Calculated properties

YZrLi2 (Fm-3m, No. 225), on the lattice of YZrZn2; HSE06; computed energy band gap 0.00 eV